Computed values

When an O vacancy with added SH near the interface of amorphous SiO2 on amorphous InGaZnO4 (0.8 Å into the amorphous InGaZnO4 from interface 1) is calculated with hybrid DFT (HSE06) (remark: one site in one model; the passivant doesn't stay bonded at the defect; this method missed its lab check), the isotropic hyperfine coupling constant A$_{iso}$ of the 33S nucleus with the most spin density, charge state +2 is 1.7 MHz.